At the DFT (r2SCAN) level, amorphous W68Si32 (remark: a learned potential made the glass; this method failed its lab check) shows a κ_tot at 100 K of 1.87 W m-1 K-1, a κ_tot at 150 K of 2.64 W m-1 K-1, a κ_tot at 200 K of 3.38 W m-1 K-1, a κ_tot at 250 K of 4.11 W m-1 K-1, a κ_tot at 400 K of 6.23 W m-1 K-1 and a κ_tot at 500 K of 7.65 W m-1 K-1.

According to DFT (r2SCAN), amorphous Zr77Ni9P8Ta6 (remark: a learned potential made the glass; this method failed its lab check) has a κ_tot at 100 K of 1.95 W m-1 K-1, a κ_tot at 150 K of 2.77 W m-1 K-1, a κ_tot at 200 K of 3.55 W m-1 K-1, a κ_tot at 250 K of 4.33 W m-1 K-1, a κ_tot at 400 K of 6.67 W m-1 K-1 and a κ_tot at 500 K of 8.26 W m-1 K-1.

According to DFT (r2SCAN), a-Ti₀.₅₈Ca₀.₂₄La₀.₁₂W₀.₀₆ (remark: a learned potential made the glass; the alloy has partly unmixed; this method failed its lab check) has a κ_tot at 100 K of 1.54 W m-1 K-1, a κ_tot at 150 K of 2.19 W m-1 K-1, a κ_tot at 200 K of 2.82 W m-1 K-1, a κ_tot at 250 K of 3.44 W m-1 K-1, a κ_tot at 400 K of 5.30 W m-1 K-1 and a κ_tot at 500 K of 6.55 W m-1 K-1.

According to DFT (r2SCAN), amorphous Zr70B30 (remark: a learned potential made the glass; this method failed its lab check) has a κ_tot at 100 K of 1.77 W m-1 K-1, a κ_tot at 150 K of 2.49 W m-1 K-1, a κ_tot at 200 K of 3.19 W m-1 K-1, a κ_tot at 250 K of 3.87 W m-1 K-1, a κ_tot at 400 K of 5.91 W m-1 K-1 and a κ_tot at 500 K of 7.28 W m-1 K-1.